Task: estimate the PBE0-D3(BJ)//ωB97X-D3(BJ) result for the product complex of the gas-phase protolysis Al(CH3CH(CH3)O)(CH3)2 + HBr → Al(CH3)2Br + CH3CH(CH3)OH (singlet state) (remark: not checked against measurements).
Answer: enthalpy at 298 K relative to the separated reactants -135.7 kJ/mol

Q: What does r²SCAN-D4//ωB97X-D3(BJ) give for the reactant complex of the gas-phase protolysis ScBr3 + PH3 → Sc(PH2)Br2 + HBr (singlet) (remark: not checked against measurements)?
A: The enthalpy at 298 K relative to the separated reactants is -92.5 kJ/mol.

Q: What does ωB97M-V//ωB97X-D3(BJ) give for the pre-reaction complex of the gas-phase protolysis MoF₅ + CH₃OH → Mo(CH₃O)F₄ + HF (spin-1/2 state) (remark: not checked against measurements)?
A: The enthalpy at 298 K relative to the separated reactants is -102.0 kJ/mol.

Task: estimate the ωB97M-V//ωB97X-D3(BJ) result for the reactant complex of the gas-phase ligand exchange PtH(MeCp)(CH3)2 + AlH3 → PtH2(MeCp)(CH3) + AlH2(CH3) (singlet state) (remark: not checked against measurements).
Answer: enthalpy at 298 K relative to the separated reactants -58.2 kJ/mol

Q: What does PW6B95-D3(BJ)//ωB97X-D3(BJ) give for the precursor complex in the gas-phase ligand metathesis of Al(C₂H₅)(CH₃)Cl with Zn(C₂H₅)₂ giving Al(C₂H₅)₂Cl and Zn(C₂H₅)(CH₃) (singlet state) (remark: not checked against measurements)?
A: The enthalpy at 298 K relative to the separated reactants is -75.5 kJ/mol.

Task: estimate the r²SCAN-D4//ωB97X-D3(BJ) result for an intermediate in the gas-phase ligand-exchange reaction PtF₆ + BCl₃ → PtClF₅ + BCl₂F (triplet, whose only reacting bonds are the old Pt-F and the new B-F) (remark: not checked against measurements; strong spin-orbit coupling is left out).
Answer: enthalpy at 298 K relative to the separated reactants -31.7 kJ/mol

Task: estimate the PBE0-D3(BJ)//ωB97X-D3(BJ) result for the pre-reaction complex of the gas-phase protolysis RhF₆ + CH₃OH → Rh(CH₃O)F₅ + HF (quartet spin state) (remark: not checked against measurements).
Answer: enthalpy at 298 K relative to the separated reactants -123.7 kJ/mol

Q: What does r²SCAN-D4//ωB97X-D3(BJ) give for the post-reaction complex of the ligand exchange Ga(C₂H₅)F₂ + Zn(C₂H₅)₂ → Ga(C₂H₅)₂F + Zn(C₂H₅)F in the gas phase (singlet state) (remark: not checked against measurements)?
A: The enthalpy at 298 K relative to the separated reactants is -171.1 kJ/mol.

Q: What does r²SCAN-D4//ωB97X-D3(BJ) give for the post-reaction complex of the ligand exchange GaH(CH₃)₂ + AlH₃ → GaH₂(CH₃) + AlH₂(CH₃) in the gas phase (singlet state) (remark: not checked against measurements)?
A: The enthalpy at 298 K relative to the separated reactants is -152.4 kJ/mol.

Q: What does r²SCAN-D4//ωB97X-D3(BJ) give for the product complex for the gas-phase protonolysis reaction HfH₂I₂ + H₂ → HfH₃I + HI (singlet state) (remark: not checked against measurements)?
A: The enthalpy at 298 K relative to the separated reactants is 162.3 kJ/mol.

Q: What does ωB97M-V//ωB97X-D3(BJ) give for the entrance-channel complex of the gas-phase Mo(C₆H₆)(CO)₂ + HCl → MoH(C₆H₆)Cl(CO)₂ oxidative addition (singlet state) (remark: not checked against measurements)?
A: The enthalpy at 298 K relative to the separated reactants is -55.9 kJ/mol.

Task: estimate the r²SCAN-D4//ωB97X-D3(BJ) result for the precursor complex in the gas-phase ligand metathesis of ScBr₃ with GeH₄ giving ScHBr₂ and GeH₃Br (singlet state) (remark: not checked against measurements).
Answer: enthalpy at 298 K relative to the separated reactants -41.2 kJ/mol

Q: What does PW6B95-D3(BJ)//ωB97X-D3(BJ) give for the reactant complex of the gas-phase protolysis Al(CH3CH(CH3)O)(CH3)F + HF → Al(CH3CH(CH3)O)F2 + CH4 (singlet state) (remark: not checked against measurements)?
A: The enthalpy at 298 K relative to the separated reactants is -44.8 kJ/mol.

Task: estimate the ωB97M-V//ωB97X-D3(BJ) result for the product complex for the gas-phase protonolysis reaction Rh(CH₂CHCH₂)(CO)₂ + HBr → RhBr(CO)₂ + CH₃CHCH₂ (singlet state) (remark: not checked against measurements).
Answer: enthalpy at 298 K relative to the separated reactants -108.9 kJ/mol

Q: What does ωB97M-V//ωB97X-D3(BJ) give for the reactant complex of the gas-phase abstraction Ir(Me-amd)(CO)2 + CH3 → Ir(CH3NC(CH2)NCH3)(CO)2 + CH4 (doublet; Me-amd: N,N'-dimethylacetamidinate) (remark: not checked against measurements)?
A: The enthalpy at 298 K relative to the separated reactants is -6.6 kJ/mol.

Q: What does r²SCAN-D4//ωB97X-D3(BJ) give for the product complex of the gas-phase reaction MoOCl4 + Si(OH)3(Si(OH)3) → MoO(Si(OH)3)Cl3 + SiCl(OH)3 (singlet; second reactant: a molecular model of an oxygen vacancy, which is an Si-Si bond; surface modeled: silica) (remark: not checked against measurements)?
A: The enthalpy at 298 K relative to the separated reactants is -129.7 kJ/mol.

Q: What does ωB97M-V//ωB97X-D3(BJ) give for the reactant complex of the gas-phase ligand exchange MoHCp(CO)3 + AlCl3 → MoCpCl(CO)3 + AlHCl2 (singlet state) (remark: not checked against measurements)?
A: The enthalpy at 298 K relative to the separated reactants is -75.3 kJ/mol.

Task: estimate the PBE0-D3(BJ)//ωB97X-D3(BJ) result for the reactant complex of the gas-phase protolysis HfI4 + (CH3)2NNH2 → Hf(CH3N(CH3)NH)I3 + HI (singlet) (remark: not checked against measurements).
Answer: enthalpy at 298 K relative to the separated reactants -100.6 kJ/mol

Task: estimate the r²SCAN-D4//ωB97X-D3(BJ) result for the precursor complex in the gas-phase ligand metathesis of CoCl₂ with SiH(CH₃)₃ giving CoHCl and SiCl(CH₃)₃ (quartet spin state) (remark: not checked against measurements).
Answer: enthalpy at 298 K relative to the separated reactants -61.0 kJ/mol

Q: What does r²SCAN-D4//ωB97X-D3(BJ) give for the precursor complex in the gas-phase ligand metathesis of RhF₆ with TiCl₄ giving RhClF₅ and TiCl₃F (quartet spin state) (remark: not checked against measurements)?
A: The enthalpy at 298 K relative to the separated reactants is -83.2 kJ/mol.

Q: What does PBE0-D3(BJ)//ωB97X-D3(BJ) give for the reactant complex of the gas-phase abstraction Rh(C2H4)2(acac) + NH2 → Rh(CH3C(O)CHC(CH2)O)(C2H4)2 + NH3 (doublet; acac: acetylacetonate) (remark: not checked against measurements)?
A: The enthalpy at 298 K relative to the separated reactants is -46.3 kJ/mol.

Task: estimate the PBE0-D3(BJ)//ωB97X-D3(BJ) result for the precursor complex in the gas-phase ligand metathesis of NiCl₂ with SiH₂I₂ giving NiClI and SiH₂ClI (triplet multiplicity) (remark: not checked against measurements).
Answer: enthalpy at 298 K relative to the separated reactants -56.9 kJ/mol

Q: What does r²SCAN-D4//ωB97X-D3(BJ) give for the product complex of the gas-phase protolysis Cu(P(CH3)3)Cp + HCOOH → Cu(P(CH3)3)(HCOO) + CpH (singlet) (remark: not checked against measurements)?
A: The enthalpy at 298 K relative to the separated reactants is -57.8 kJ/mol.

Task: estimate the PBE0-D3(BJ)//ωB97X-D3(BJ) result for the precursor complex in the gas-phase ligand metathesis of Mo(CH₂CHCH₂)₄ with AlCl₃ giving Mo(CH₂CHCH₂)₃Cl and Al(CH₂CHCH₂)Cl₂ (singlet state) (remark: not checked against measurements).
Answer: enthalpy at 298 K relative to the separated reactants -82.2 kJ/mol